First-principles data

Within DD-PBE0, oxygen vacancy in amorphous In–Ga–Zn–O (In:Ga:Zn = 4:1:1) (174-atom sample no. 6) (remark: a learned potential made the glass; not checked against measurements) is found to have an Em (long-range, from the deepest site), q = +2 of 1.13 eV. Within DD-r2SCAN, the P_Ge-As_Ge complex in germanium-I (in its lowest form at each charge) (remark: the pair may not be bound) is found to have a (2+/+) charge transition level above the VBM of 0.08 eV, a pressure coefficient of ε(+2/+1) − EV of 6 meV/GPa and a pressure coefficient of the (+2/+1) transition level relative to the conduction band, as depth below the CBM of 42 meV/GPa.